DFT results

Crystal  Space group  Case  Functional  Remark  ΔE_sub [eV]
ordered ZnSn0.5Si0.5As2  I-4, tetragonal  substitutional indium impurity at the zinc site (In_Zn) (site 1 of 2), sublattice concentration 1/8  DFT (LDA)  doubtful: it includes the strain energy of another functional's geometry  0.58